Computed values

Co substituting for Al at the Σ5 (310)[001] symmetric tilt grain boundary in CsCl-type IrAl, substituting for Al 2.0 Å from the boundary plane, one solute atom per 0.85 nm² by DFT (r2SCAN) (remark: not checked against measurements) => segregation energy from a substitutional site in bulk IrAl (negative if bound) 0.43 eV